Calculated properties

BaLu2F8 (space group I-4m2); PBE; density: 5.60 g/cm³; energy above competing phases: 298 meV/atom; cohesive energy: 5.48 eV/atom
Al₂CuLiSe₄ (space group I4̄); r2SCAN+rVV10; volume: 22.0 Å³/atom
CsNaS (space group P4/nmm); HSE06; computed least direct gap: 3.60 eV
Ag₃PSe₄ (space group I4̄2m); r2SCAN+rVV10; volume: 24.7 Å³/atom
erbium trichloride (space group Cmcm); HSE06 (remark: 4f levels left out); computed band gap: 4.78 eV
HgK₄O₃ (space group C2/m); HSE06; computed band gap: 2.34 eV
Ba4Cu3FeO8 (space group P42/mmc); r2SCAN+U; volume: 15.4 Å³/atom
AsLaO₆Pt (space group P312); HSE06; computed least direct gap: 4.28 eV